Relaxed structures from a DFT study of a Ga vacancy near the interface of pseudomorphic Al0.25Ga0.75N on GaN(0001)

They can include metastable forms and reference structures, such as a clean host or a free molecule. Learned potentials proposed many of the starting structures, and made any amorphous part.

A periodic cell (Al20Ga139N160, charge +1, net moment 2 μB), relaxed in r2SCAN:
319
Lattice="12.7344 0 0 0 11.0283 0 0 0 25.7721" pbc="T T T"
N -0.001 1.84 0.717
N 3.183 1.839 0.672
N 6.366 1.841 0.717
N 9.55 1.839 0.672
N 1.589 4.595 0.717
N 4.776 4.595 0.717
N 7.957 4.595 0.716
N 11.143 4.595 0.717
N -0.001 7.353 0.671
N 3.183 7.355 0.717
N 6.367 7.353 0.67
N 9.55 7.354 0.716
N 1.593 10.109 0.717
N 4.773 10.109 0.717
N 7.96 10.109 0.717
N 11.14 10.109 0.717
Ga 1.596 0.923 1.344
Ga 4.769 0.923 1.344
Ga 7.963 0.923 1.344
Ga 11.137 0.923 1.344
Ga 3.183 3.671 1.344
Ga 9.55 3.671 1.344
Ga 1.585 6.437 1.344
Ga 4.78 6.437 1.344
Ga 7.953 6.437 1.344
Ga 11.147 6.437 1.344
Ga -0.001 9.185 1.344
Ga 6.366 9.184 1.344
Ga -0.001 3.676 1.356
Ga 6.366 3.677 1.356
Ga 3.182 9.191 1.356
Ga 9.55 9.191 1.356
N 1.592 0.921 3.297
N 4.772 0.921 3.297
N 7.96 0.921 3.297
N 11.139 0.921 3.297
N 3.183 3.675 3.297
N 6.366 3.677 3.305
N 9.549 3.675 3.297
N 12.733 3.677 3.304
N 1.589 6.435 3.297
N 4.776 6.435 3.297
N 7.956 6.435 3.297
N 11.143 6.435 3.297
N -0.001 9.189 3.297
N 3.182 9.191 3.305
N 6.366 9.188 3.297
N 9.55 9.191 3.305
Ga -0.001 1.838 3.934
Ga 3.182 1.839 3.937
Ga 6.366 1.838 3.934
Ga 9.55 1.839 3.937
Ga 1.591 4.596 3.933
Ga 4.774 4.596 3.934
Ga 7.959 4.596 3.934
Ga 11.141 4.596 3.934
Ga -0.001 7.353 3.937
Ga 3.183 7.352 3.934
Ga 6.366 7.353 3.938
Ga 9.55 7.352 3.934
Ga 1.59 10.111 3.934
Ga 4.775 10.11 3.934
Ga 7.957 10.11 3.934
Ga 11.142 10.11 3.934
N -0.001 1.838 5.889
N 3.182 1.839 5.89
N 6.366 1.839 5.889
N 9.55 1.839 5.891
N 1.591 4.596 5.888
N 4.774 4.596 5.89
N 7.958 4.596 5.89
N 11.141 4.596 5.889
N -0.001 7.353 5.891
N 3.183 7.353 5.889
N 6.366 7.353 5.892
N 9.55 7.353 5.89
N 1.59 10.11 5.888
N 4.775 10.11 5.889
N 7.958 10.11 5.89
N 11.142 10.11 5.889
Ga 1.59 0.919 6.523
Ga 4.774 0.92 6.522
Ga 7.957 0.92 6.521
Ga 11.142 0.92 6.522
Ga -0.001 3.676 6.522
Ga 3.182 3.677 6.522
Ga 6.366 3.677 6.522
Ga 9.55 3.677 6.523
Ga 1.591 6.433 6.522
Ga 4.774 6.434 6.523
Ga 7.958 6.434 6.523
Ga 11.141 6.434 6.523
Ga -0.001 9.192 6.522
Ga 3.182 9.191 6.522
Ga 6.366 9.191 6.523
Ga 9.55 9.191 6.522
N 1.59 0.919 8.479
N 4.774 0.92 8.478
N 7.957 0.92 8.477
N 11.142 0.92 8.479
N -0.001 3.676 8.48
N 3.181 3.676 8.478
N 6.366 3.677 8.482
N 9.549 3.677 8.48
N 1.59 6.433 8.478
N 4.774 6.434 8.48
N 7.958 6.434 8.481
N 11.141 6.434 8.48
N -0.001 9.191 8.479
N 3.181 9.191 8.48
N 6.365 9.191 8.48
N 9.55 9.191 8.482
Ga -0.001 1.837 9.111
Ga 3.181 1.839 9.109
Ga 6.365 1.836 9.11
Ga 9.55 1.838 9.107
Ga 1.592 4.596 9.111
Ga 4.771 4.595 9.107
Ga 7.959 4.596 9.11
Ga 11.142 4.596 9.108
Ga 0 7.354 9.107
Ga 3.18 7.353 9.109
Ga 6.365 7.353 9.108
Ga 9.55 7.352 9.11
Ga 1.589 10.111 9.112
Ga 4.773 10.112 9.109
Ga 7.957 10.112 9.107
Ga 11.144 10.111 9.11
N -0.001 1.836 11.071
N 3.181 1.839 11.066
N 6.365 1.835 11.069
N 9.55 1.837 11.064
N 1.593 4.597 11.07
N 4.769 4.595 11.066
N 7.96 4.597 11.074
N 11.142 4.596 11.067
N 0 7.354 11.064
N 3.18 7.352 11.068
N 6.366 7.353 11.071
N 9.55 7.351 11.075
N 1.588 10.111 11.072
N 4.773 10.113 11.068
N 7.956 10.115 11.067
N 11.146 10.112 11.07
Ga 1.592 0.92 11.704
Ga 4.77 0.921 11.703
Ga 7.959 0.923 11.703
Ga 11.141 0.921 11.703
Ga 0.001 3.675 11.692
Ga 3.18 3.673 11.703
Ga 6.36 3.674 11.684
Ga 9.555 3.672 11.695
Ga 1.588 6.434 11.703
Ga 4.768 6.431 11.691
Ga 7.957 6.435 11.691
Ga 11.148 6.432 11.695
Ga -0.001 9.189 11.704
Ga 3.181 9.191 11.693
Ga 6.365 9.198 11.692
Ga 9.55 9.197 11.685
N 0 3.676 13.644
N 6.36 3.677 13.636
N 3.183 9.189 13.646
N 9.547 9.197 13.637
N 1.621 0.935 13.668
N 4.742 0.938 13.667
N 7.988 0.942 13.67
N 11.111 0.939 13.668
N 3.181 3.64 13.669
N 9.556 3.641 13.659
N 4.799 6.446 13.655
N 11.176 6.447 13.659
N 1.559 6.451 13.667
N 7.928 6.452 13.686
N 6.368 9.164 13.656
N 12.732 9.154 13.67
Ga 7.958 4.594 14.244
Al 6.358 7.358 14.214
Ga 9.552 7.354 14.244
Ga 0.001 1.838 14.279
Al 3.18 1.837 14.267
Ga 6.362 1.839 14.276
Al 9.551 1.84 14.265
Ga 1.591 4.595 14.279
Ga 4.771 4.594 14.276
Ga 11.145 4.594 14.274
Al 0 7.353 14.264
Ga 3.18 7.352 14.276
Ga 1.591 10.109 14.281
Ga 4.773 10.111 14.276
Ga 7.958 10.114 14.276
Ga 11.143 10.113 14.276
N 6.161 7.472 16.097
N 3.179 1.837 16.165
N 9.557 1.831 16.166
N 0.005 1.875 16.24
N 6.356 1.862 16.24
N 7.928 4.327 16.168
N 1.56 4.577 16.24
N 4.795 4.574 16.241
N 11.183 4.573 16.24
N 0.01 7.353 16.165
N 3.175 7.386 16.239
N 9.768 7.514 16.168
N 1.623 10.09 16.241
N 4.739 10.096 16.239
N 7.989 10.103 16.242
N 11.122 10.105 16.239
Ga 1.597 0.918 16.848
Al 0.01 3.671 16.844
Ga 3.169 3.662 16.85
Ga 0.004 9.185 16.848
Al 3.18 9.188 16.843
Ga 4.753 0.921 16.851
Ga 7.962 0.937 16.85
Ga 11.151 0.93 16.852
Al 6.309 3.646 16.867
Ga 9.598 3.653 16.868
Ga 1.587 6.429 16.851
Ga 4.745 6.407 16.871
Ga 11.189 6.408 16.868
Ga 6.374 9.231 16.872
Al 9.552 9.257 16.867
N -0.001 3.677 18.735
N 6.356 3.674 18.743
N 3.182 9.19 18.734
N 9.548 9.202 18.743
N 1.624 0.938 18.804
N 4.737 0.94 18.805
N 7.991 0.941 18.806
N 11.112 0.94 18.805
N 3.181 3.639 18.805
N 9.559 3.633 18.809
N 4.797 6.449 18.811
N 11.184 6.448 18.809
N 1.557 6.45 18.805
N -0.001 9.151 18.804
N 6.364 9.165 18.811
N 7.928 6.451 19.029
Ga 0.003 1.846 19.418
Al 3.178 1.839 19.416
Ga 6.362 1.835 19.422
Al 9.555 1.83 19.419
Ga 7.954 4.545 19.416
Ga 1.585 4.591 19.419
Ga 4.771 4.59 19.43
Ga 11.155 4.588 19.429
Al 0.008 7.355 19.417
Ga 3.17 7.363 19.42
Al 6.317 7.382 19.421
Ga 9.592 7.382 19.416
Ga 1.596 10.108 19.415
Ga 4.756 10.114 19.421
Ga 7.963 10.114 19.43
Ga 11.147 10.113 19.421
N 3.182 1.839 21.3
N 9.551 1.838 21.301
N 0.001 7.353 21.301
N 6.361 7.356 21.304
N 0 1.877 21.37
N 6.365 1.875 21.372
N 1.558 4.577 21.371
N 4.805 4.576 21.376
N 7.926 4.57 21.373
N 11.176 4.576 21.375
N 3.182 7.391 21.371
N 9.556 7.394 21.372
N 1.624 10.091 21.368
N 4.74 10.091 21.371
N 7.991 10.093 21.375
N 11.111 10.092 21.371
Ga 1.597 0.922 21.981
Ga 4.764 0.924 21.984
Ga 7.965 0.927 21.986
Ga 11.138 0.924 21.983
Al 0.002 3.675 21.984
Ga 3.179 3.666 21.984
Al 6.361 3.673 21.985
Ga 9.555 3.665 21.986
Ga 1.584 6.436 21.983
Ga 4.774 6.434 21.987
Ga 7.952 6.437 21.978
Ga 11.155 6.436 21.985
Ga 0.001 9.184 21.982
Al 3.181 9.191 21.982
Ga 6.365 9.191 21.987
Al 9.552 9.197 21.984
N 1.626 0.94 23.932
N 4.739 0.94 23.933
N 7.993 0.94 23.934
N 11.107 0.94 23.933
N 3.182 3.636 23.934
N 9.55 3.636 23.934
N -0.001 3.676 23.871
N 6.366 3.676 23.87
N 1.556 6.454 23.933
N 4.809 6.454 23.934
N 7.923 6.454 23.928
N 11.177 6.454 23.933
N -0.001 9.15 23.932
N 3.182 9.191 23.87
N 6.366 9.151 23.934
N 9.55 9.191 23.87
Ga 0 1.843 24.541
Al 3.182 1.838 24.549
Ga 6.366 1.843 24.542
Ga 1.587 4.593 24.542
Ga 4.778 4.593 24.542
Ga 7.954 4.594 24.541
Ga 11.147 4.593 24.542
Al 0 7.354 24.549
Ga 3.182 7.358 24.542
Al 6.367 7.353 24.548
Ga 9.55 7.357 24.541
Ga 1.595 10.108 24.541
Ga 4.769 10.108 24.542
Ga 7.963 10.108 24.542
Ga 11.139 10.108 24.541
Al 9.55 1.838 24.55

A periodic cell (Al20Ga139N160, charge +1), relaxed in r2SCAN:
319
Lattice="12.7344 0 0 0 11.0283 0 0 0 25.7721" pbc="T T T"
N 3.173 1.833 0.666
N 6.357 1.836 0.706
N 9.54 1.836 0.655
N 12.722 1.837 0.706
N 1.577 4.591 0.707
N 4.767 4.59 0.705
N 7.946 4.591 0.703
N 11.131 4.593 0.698
N 3.172 7.349 0.705
N 6.357 7.347 0.657
N 9.538 7.35 0.7
N 12.719 7.348 0.655
N 1.581 10.103 0.707
N 4.766 10.102 0.706
N 7.951 10.102 0.698
N 11.127 10.103 0.699
Ga 1.585 0.918 1.337
Ga 4.761 0.917 1.338
Ga 7.955 0.917 1.333
Ga 11.125 0.918 1.332
Ga 3.173 3.667 1.337
Ga 6.357 3.672 1.348
Ga 9.54 3.667 1.334
Ga 12.721 3.674 1.345
Ga 1.574 6.434 1.334
Ga 4.77 6.432 1.336
Ga 7.943 6.432 1.336
Ga 11.136 6.433 1.334
Ga 3.174 9.186 1.347
Ga 6.359 9.18 1.336
Ga 9.54 9.186 1.346
Ga 12.722 9.18 1.333
N 1.591 0.92 3.294
N 4.772 0.919 3.294
N 7.958 0.919 3.29
N 11.137 0.92 3.29
N 3.182 3.674 3.293
N 6.365 3.676 3.3
N 9.547 3.674 3.291
N 12.73 3.677 3.298
N 1.587 6.435 3.291
N 4.776 6.434 3.292
N 7.955 6.434 3.292
N 11.141 6.434 3.29
N 3.182 9.19 3.3
N 6.366 9.187 3.292
N 9.547 9.19 3.298
N 12.731 9.188 3.29
Ga 3.183 1.838 3.936
Ga 6.367 1.837 3.935
Ga 9.548 1.838 3.936
Ga 12.731 1.837 3.93
Ga 1.591 4.596 3.931
Ga 4.774 4.596 3.934
Ga 7.958 4.596 3.933
Ga 11.139 4.596 3.932
Ga 3.183 7.351 3.932
Ga 6.366 7.352 3.937
Ga 9.549 7.352 3.933
Ga 12.732 7.352 3.934
Ga 1.59 10.109 3.931
Ga 4.776 10.109 3.934
Ga 7.957 10.11 3.934
Ga 11.141 10.11 3.931
N 0.005 1.841 5.889
N 3.192 1.841 5.894
N 6.375 1.842 5.895
N 9.554 1.842 5.894
N 1.599 4.598 5.89
N 4.783 4.599 5.893
N 7.965 4.6 5.892
N 11.147 4.599 5.89
N 0.007 7.356 5.891
N 3.193 7.355 5.891
N 6.375 7.356 5.894
N 9.557 7.356 5.891
N 1.6 10.112 5.89
N 4.785 10.112 5.894
N 7.964 10.114 5.893
N 11.148 10.114 5.89
Ga 1.599 0.923 6.524
Ga 4.784 0.922 6.531
Ga 7.965 0.922 6.534
Ga 11.148 0.924 6.527
Ga 0.006 3.681 6.525
Ga 3.192 3.681 6.528
Ga 6.375 3.681 6.533
Ga 9.556 3.681 6.529
Ga 1.602 6.437 6.526
Ga 4.785 6.436 6.532
Ga 7.967 6.437 6.53
Ga 11.15 6.437 6.526
Ga 0.007 9.195 6.525
Ga 3.193 9.193 6.528
Ga 6.376 9.193 6.533
Ga 9.557 9.196 6.528
N 1.606 0.927 8.482
N 4.793 0.923 8.493
N 7.971 0.924 8.498
N 11.152 0.929 8.487
N 0.012 3.685 8.486
N 3.202 3.684 8.489
N 6.383 3.685 8.497
N 9.56 3.687 8.49
N 1.612 6.442 8.485
N 4.797 6.439 8.494
N 7.976 6.441 8.49
N 11.159 6.44 8.485
N 0.014 9.2 8.484
N 3.204 9.196 8.492
N 6.385 9.193 8.496
N 9.564 9.2 8.491
Ga 0.014 1.845 9.115
Ga 3.2 1.844 9.117
Ga 6.381 1.848 9.131
Ga 9.563 1.85 9.123
Ga 1.608 4.603 9.116
Ga 4.792 4.604 9.132
Ga 7.974 4.609 9.132
Ga 11.153 4.604 9.122
Ga 0.019 7.361 9.112
Ga 3.207 7.356 9.125
Ga 6.389 7.356 9.133
Ga 9.569 7.36 9.118
Ga 1.609 10.117 9.115
Ga 4.798 10.114 9.129
Ga 7.973 10.114 9.135
Ga 11.157 10.12 9.12
N 0.018 1.847 11.075
N 3.207 1.844 11.075
N 6.388 1.855 11.098
N 9.563 1.86 11.086
N 1.615 4.605 11.076
N 4.798 4.608 11.101
N 7.979 4.624 11.101
N 11.152 4.608 11.086
N 0.031 7.364 11.069
N 3.223 7.355 11.089
N 6.408 7.353 11.1
N 9.583 7.365 11.078
N 1.619 10.121 11.074
N 4.813 10.114 11.096
N 7.979 10.114 11.106
N 11.164 10.126 11.085
Ga 1.612 0.93 11.707
Ga 4.796 0.927 11.72
Ga 7.979 0.93 11.72
Ga 11.156 0.94 11.711
Ga 0.017 3.689 11.694
Ga 3.202 3.68 11.712
Ga 6.395 3.696 11.729
Ga 9.558 3.697 11.73
Ga 1.622 6.443 11.706
Ga 4.817 6.444 11.74
Ga 8.012 6.46 11.747
Ga 11.172 6.452 11.711
Ga 0.027 9.204 11.702
Ga 3.21 9.199 11.704
Ga 6.394 9.18 11.744
Ga 9.582 9.192 11.718
N 0.013 3.693 13.645
N 1.638 0.949 13.671
N 4.772 0.937 13.689
N 8.006 0.946 13.687
N 11.118 0.975 13.677
N 3.2 3.642 13.676
N 6.407 3.711 13.7
N 9.537 3.683 13.714
N 1.61 6.462 13.669
N 4.876 6.46 13.726
N 8.038 6.502 13.736
N 11.229 6.47 13.667
N 6.405 9.118 13.736
N 0.032 9.179 13.664
N 3.217 9.197 13.656
N 9.595 9.2 13.679
Al 3.2 1.837 14.275
Ga 0.018 1.86 14.281
Ga 6.388 1.854 14.295
Al 9.553 1.873 14.282
Ga 1.607 4.606 14.28
Ga 4.779 4.593 14.303
Ga 11.161 4.619 14.272
Ga 7.971 4.681 14.346
Al 6.465 7.309 14.342
Al 0.054 7.375 14.255
Ga 3.227 7.36 14.29
Ga 1.624 10.123 14.281
Ga 4.811 10.101 14.297
Ga 7.991 10.114 14.278
Ga 11.184 10.148 14.268
Ga 9.671 7.389 14.439
N 0.042 7.386 16.145
N 3.192 1.814 16.17
N 0 1.911 16.238
N 9.516 1.923 16.18
N 1.545 4.586 16.236
N 11.139 4.646 16.229
N 3.224 7.381 16.248
N 1.657 10.102 16.238
N 8.024 10.072 16.236
N 11.152 10.156 16.227
N 6.379 1.898 16.254
N 4.748 4.546 16.255
N 6.54 7.102 16.342
N 4.812 10.033 16.257
N 7.788 4.833 16.402
Ga 11.085 6.56 16.72
Ga 1.591 0.928 16.845
Ga 4.782 0.9 16.85
Ga 11.132 0.988 16.843
Al 12.708 3.717 16.834
Ga 1.59 6.441 16.841
Ga 0.031 9.208 16.83
Al 3.207 9.181 16.847
Al 9.618 9.258 16.8
Ga 7.966 0.939 16.853
Ga 3.138 3.642 16.854
Al 6.284 3.69 16.888
Ga 9.524 3.777 16.867
N 7.772 6.328 16.921
Ga 4.757 6.368 16.888
Ga 6.444 9.126 16.878
N 7.78 6.373 18.498
N 12.695 3.681 18.721
N 11.119 6.466 18.708
N 3.164 9.178 18.733
N 9.529 9.167 18.668
N 1.596 0.933 18.798
N 4.717 0.914 18.8
N 7.971 0.923 18.799
N 11.081 0.939 18.792
N 3.137 3.618 18.805
N 6.298 3.638 18.754
N 9.512 3.643 18.795
N 1.518 6.446 18.791
N 4.735 6.419 18.82
N 6.354 9.13 18.803
N 12.717 9.155 18.781
Al 6.289 7.325 19.348
Ga 9.489 7.328 19.282
Al 3.155 1.821 19.41
Ga 6.334 1.811 19.421
Al 9.527 1.835 19.401
Ga 12.71 1.847 19.404
Ga 1.548 4.587 19.408
Ga 4.721 4.564 19.436
Ga 7.888 4.55 19.358
Ga 11.116 4.609 19.377
Ga 3.128 7.352 19.418
Al 12.69 7.353 19.368
Ga 1.578 10.103 19.406
Ga 4.745 10.089 19.41
Ga 7.95 10.092 19.397
Ga 11.125 10.1 19.387
N 6.35 7.325 21.235
N 3.161 1.823 21.295
N 9.525 1.834 21.282
N 7.891 4.578 21.311
N 11.146 4.577 21.331
N 12.695 7.343 21.26
N 9.491 7.367 21.259
N 7.971 10.078 21.341
N 11.079 10.078 21.336
N 6.345 1.86 21.366
N 12.708 1.87 21.356
N 1.53 4.568 21.359
N 4.773 4.56 21.375
N 3.152 7.381 21.366
N 1.6 10.081 21.358
N 4.723 10.073 21.359
Ga 9.523 3.668 21.946
Ga 11.107 6.434 21.934
Ga 6.349 9.161 21.949
Al 9.523 9.168 21.934
Ga 1.572 0.914 21.971
Ga 4.745 0.908 21.977
Ga 7.946 0.911 21.968
Ga 11.11 0.913 21.961
Ga 3.148 3.654 21.979
Al 6.34 3.665 21.962
Al 12.703 3.672 21.962
Ga 1.547 6.429 21.964
Ga 4.755 6.425 21.96
Ga 7.921 6.424 21.952
Al 3.158 9.181 21.972
Ga 12.708 9.171 21.956
N 9.532 9.172 23.828
N 1.606 0.933 23.923
N 4.723 0.93 23.926
N 7.977 0.927 23.917
N 11.087 0.929 23.913
N 3.161 3.628 23.928
N 9.527 3.632 23.901
N 6.352 3.669 23.851
N 12.709 3.671 23.852
N 1.532 6.447 23.917
N 4.793 6.448 23.912
N 7.904 6.445 23.901
N 11.149 6.452 23.892
N 6.351 9.136 23.904
N 12.714 9.143 23.909
N 3.164 9.184 23.86
Al 3.165 1.829 24.543
Ga 6.352 1.834 24.528
Al 9.533 1.833 24.529
Ga 12.713 1.837 24.527
Ga 1.564 4.587 24.529
Ga 4.762 4.586 24.526
Ga 7.937 4.586 24.525
Ga 11.123 4.591 24.517
Ga 3.163 7.349 24.526
Al 6.349 7.344 24.533
Ga 9.53 7.349 24.523
Al 12.71 7.346 24.528
Ga 1.575 10.1 24.529
Ga 4.757 10.096 24.528
Ga 7.948 10.093 24.518
Ga 11.117 10.096 24.518

A periodic cell (Al20Ga139N160, charge +2, net moment 1 μB), relaxed in r2SCAN:
319
Lattice="12.7344 0 0 0 11.0283 0 0 0 25.7721" pbc="T T T"
N 0 1.84 0.716
N 3.184 1.838 0.672
N 6.367 1.84 0.717
N 9.551 1.838 0.672
N 1.59 4.595 0.717
N 4.777 4.595 0.716
N 7.957 4.595 0.716
N 11.144 4.595 0.717
N 0 7.353 0.672
N 3.184 7.354 0.716
N 6.368 7.352 0.671
N 9.55 7.354 0.715
N 1.593 10.108 0.716
N 4.774 10.108 0.716
N 7.96 10.108 0.716
N 11.141 10.109 0.716
Ga 1.598 0.922 1.339
Ga 4.771 0.922 1.339
Ga 7.965 0.922 1.34
Ga 11.139 0.922 1.339
Ga 3.184 3.67 1.339
Ga 9.551 3.671 1.339
Ga 1.587 6.436 1.339
Ga 4.782 6.437 1.339
Ga 7.955 6.436 1.34
Ga 11.149 6.437 1.339
Ga 0.001 9.185 1.339
Ga 6.368 9.184 1.339
Ga 0.001 3.676 1.351
Ga 6.368 3.677 1.351
Ga 3.184 9.191 1.351
Ga 9.552 9.19 1.351
N 1.591 0.921 3.295
N 4.771 0.921 3.295
N 7.959 0.921 3.295
N 11.139 0.921 3.295
N 3.182 3.675 3.295
N 6.365 3.677 3.302
N 9.549 3.675 3.295
N 12.732 3.677 3.302
N 1.588 6.435 3.295
N 4.775 6.435 3.295
N 7.955 6.435 3.295
N 11.142 6.435 3.295
N 3.182 9.191 3.302
N 6.365 9.189 3.295
N 9.549 9.191 3.302
N 12.732 9.189 3.295
Ga 3.18 1.839 3.936
Ga 6.363 1.838 3.932
Ga 9.547 1.839 3.936
Ga 12.731 1.838 3.933
Ga 1.589 4.597 3.932
Ga 4.771 4.597 3.933
Ga 7.956 4.597 3.933
Ga 11.138 4.597 3.933
Ga 3.18 7.352 3.933
Ga 6.363 7.353 3.936
Ga 9.547 7.352 3.933
Ga 12.73 7.353 3.936
Ga 1.587 10.111 3.932
Ga 4.772 10.111 3.933
Ga 7.954 10.111 3.933
Ga 11.14 10.111 3.933
N -0.001 1.838 5.886
N 3.182 1.839 5.887
N 6.366 1.839 5.885
N 9.55 1.839 5.887
N 1.591 4.596 5.885
N 4.774 4.596 5.886
N 7.958 4.596 5.887
N 11.141 4.596 5.886
N -0.001 7.353 5.888
N 3.183 7.353 5.886
N 6.366 7.353 5.888
N 9.55 7.353 5.887
N 1.59 10.111 5.885
N 4.775 10.11 5.886
N 7.958 10.11 5.886
N 11.142 10.11 5.886
Ga 1.592 0.919 6.525
Ga 4.776 0.92 6.524
Ga 7.959 0.92 6.524
Ga 11.144 0.92 6.525
Ga 0.001 3.676 6.524
Ga 3.184 3.677 6.524
Ga 6.368 3.677 6.525
Ga 9.552 3.677 6.525
Ga 1.593 6.433 6.524
Ga 4.775 6.434 6.525
Ga 7.96 6.434 6.526
Ga 11.143 6.434 6.525
Ga 0.001 9.191 6.525
Ga 3.184 9.191 6.524
Ga 6.367 9.191 6.525
Ga 9.552 9.191 6.525
N 1.589 0.92 8.476
N 4.773 0.921 8.475
N 7.957 0.921 8.474
N 11.141 0.92 8.476
N 3.18 3.677 8.475
N 6.365 3.677 8.479
N 9.549 3.678 8.477
N 12.733 3.677 8.477
N 1.589 6.434 8.475
N 4.773 6.435 8.477
N 7.957 6.434 8.479
N 11.14 6.435 8.477
N 3.18 9.192 8.477
N 6.364 9.192 8.477
N 9.549 9.191 8.479
N 12.733 9.192 8.476
Ga 3.179 1.839 9.114
Ga 6.364 1.837 9.114
Ga 9.548 1.838 9.112
Ga 12.732 1.838 9.116
Ga 1.59 4.597 9.116
Ga 4.769 4.596 9.111
Ga 7.957 4.596 9.114
Ga 11.14 4.596 9.113
Ga 3.178 7.353 9.113
Ga 6.363 7.354 9.112
Ga 9.548 7.353 9.114
Ga 12.732 7.354 9.112
Ga 1.587 10.112 9.117
Ga 4.771 10.112 9.113
Ga 7.955 10.113 9.112
Ga 11.142 10.112 9.115
N 3.18 1.839 11.064
N 6.364 1.835 11.068
N 9.549 1.838 11.063
N 12.733 1.836 11.069
N 1.592 4.598 11.069
N 4.768 4.595 11.064
N 7.959 4.597 11.072
N 11.141 4.596 11.065
N -0.001 7.355 11.063
N 3.179 7.352 11.066
N 6.365 7.354 11.068
N 9.549 7.352 11.072
N 1.587 10.111 11.07
N 4.773 10.113 11.066
N 7.955 10.116 11.065
N 11.145 10.113 11.068
Ga 1.592 0.92 11.709
Ga 4.77 0.922 11.707
Ga 7.959 0.924 11.708
Ga 11.141 0.922 11.708
Ga 0.001 3.676 11.697
Ga 3.18 3.674 11.708
Ga 6.36 3.675 11.689
Ga 9.555 3.673 11.7
Ga 1.588 6.435 11.707
Ga 4.768 6.431 11.695
Ga 7.957 6.435 11.695
Ga 11.148 6.433 11.7
Ga -0.001 9.19 11.709
Ga 3.181 9.191 11.697
Ga 6.365 9.198 11.695
Ga 9.55 9.198 11.689
N -0.001 3.676 13.644
N 6.359 3.677 13.635
N 3.182 9.19 13.645
N 9.547 9.198 13.636
N 1.62 0.936 13.668
N 4.741 0.938 13.667
N 7.987 0.942 13.67
N 11.11 0.94 13.668
N 3.18 3.64 13.668
N 9.554 3.642 13.659
N 4.798 6.447 13.653
N 11.175 6.448 13.659
N 1.558 6.451 13.667
N 7.927 6.452 13.683
N 6.367 9.165 13.654
N 12.731 9.155 13.669
Ga 7.957 4.595 14.247
Al 6.357 7.358 14.215
Ga 9.551 7.355 14.247
Ga 0 1.838 14.283
Al 3.179 1.838 14.27
Ga 6.362 1.84 14.28
Al 9.55 1.841 14.268
Ga 1.59 4.596 14.282
Ga 4.77 4.595 14.278
Ga 11.144 4.595 14.278
Ga 3.18 7.352 14.279
Al 12.733 7.354 14.267
Ga 1.59 10.109 14.284
Ga 4.772 10.111 14.279
Ga 7.957 10.114 14.279
Ga 11.142 10.113 14.28
N 6.166 7.469 16.096
N 3.179 1.836 16.166
N 9.555 1.834 16.168
N 0.004 1.875 16.241
N 6.356 1.863 16.241
N 7.926 4.334 16.17
N 1.559 4.577 16.241
N 4.794 4.573 16.242
N 11.182 4.574 16.241
N 0.008 7.354 16.166
N 3.177 7.386 16.239
N 9.763 7.513 16.169
N 1.623 10.089 16.242
N 4.74 10.094 16.239
N 7.989 10.104 16.242
N 11.121 10.106 16.241
Ga 1.597 0.918 16.85
Al 0.01 3.671 16.847
Al 3.181 9.188 16.845
Ga 4.753 0.92 16.852
Ga 7.961 0.937 16.853
Ga 11.15 0.932 16.854
Al 6.308 3.647 16.87
Ga 3.169 3.662 16.852
Ga 9.597 3.656 16.871
Ga 1.587 6.429 16.853
Ga 4.747 6.406 16.873
Ga 11.187 6.407 16.871
Ga 0.004 9.186 16.851
Ga 6.376 9.229 16.873
Al 9.551 9.257 16.869
N -0.001 3.677 18.738
N 6.356 3.673 18.745
N 3.182 9.189 18.736
N 9.549 9.202 18.745
N 1.623 0.938 18.806
N 4.737 0.94 18.806
N 7.99 0.941 18.808
N 11.112 0.94 18.807
N 3.181 3.639 18.807
N 9.559 3.634 18.812
N 4.798 6.449 18.812
N 11.184 6.448 18.812
N 1.558 6.45 18.806
N -0.001 9.152 18.806
N 6.364 9.164 18.812
N 7.93 6.45 19.038
Ga 0.003 1.846 19.418
Al 3.178 1.839 19.416
Ga 6.361 1.835 19.422
Al 9.554 1.83 19.419
Ga 7.954 4.545 19.419
Ga 1.585 4.591 19.419
Ga 4.772 4.59 19.43
Ga 11.155 4.588 19.43
Al 0.008 7.355 19.418
Ga 3.171 7.363 19.42
Al 6.318 7.381 19.422
Ga 9.592 7.382 19.418
Ga 1.596 10.108 19.415
Ga 4.756 10.114 19.42
Ga 7.963 10.113 19.43
Ga 11.147 10.114 19.421
N 3.182 1.838 21.302
N 9.551 1.837 21.304
N 0.001 7.353 21.303
N 6.361 7.356 21.307
N 0 1.877 21.372
N 6.365 1.875 21.374
N 1.558 4.577 21.373
N 4.806 4.576 21.378
N 7.926 4.569 21.377
N 11.176 4.576 21.378
N 3.182 7.39 21.373
N 9.557 7.394 21.376
N 1.624 10.09 21.37
N 4.741 10.091 21.373
N 7.991 10.093 21.378
N 11.111 10.092 21.373
Ga 1.597 0.922 21.977
Ga 4.765 0.924 21.981
Ga 7.965 0.926 21.983
Ga 11.138 0.924 21.98
Al 0.002 3.675 21.982
Ga 3.179 3.666 21.981
Al 6.361 3.672 21.983
Ga 9.555 3.665 21.984
Ga 1.584 6.436 21.98
Ga 4.774 6.434 21.984
Ga 7.953 6.437 21.975
Ga 11.155 6.436 21.983
Ga 0.001 9.184 21.979
Al 3.181 9.191 21.98
Ga 6.366 9.191 21.984
Al 9.553 9.197 21.983
N 1.625 0.939 23.933
N 4.739 0.939 23.935
N 7.992 0.94 23.936
N 11.107 0.94 23.934
N 3.182 3.636 23.935
N 9.55 3.636 23.936
N -0.001 3.676 23.872
N 6.366 3.676 23.872
N 1.556 6.453 23.934
N 4.809 6.454 23.935
N 7.923 6.454 23.929
N 11.177 6.454 23.935
N -0.001 9.151 23.934
N 3.182 9.191 23.871
N 6.366 9.151 23.935
N 9.55 9.191 23.872
Ga -0.001 1.842 24.535
Al 3.182 1.838 24.544
Ga 6.365 1.842 24.536
Al 9.55 1.838 24.546
Ga 1.587 4.594 24.536
Ga 4.777 4.593 24.536
Ga 7.954 4.594 24.535
Ga 11.146 4.593 24.536
Al 0 7.353 24.545
Ga 3.181 7.358 24.536
Al 6.367 7.352 24.544
Ga 9.549 7.357 24.535
Ga 1.594 10.108 24.534
Ga 4.769 10.108 24.536
Ga 7.962 10.108 24.536
Ga 11.139 10.108 24.535
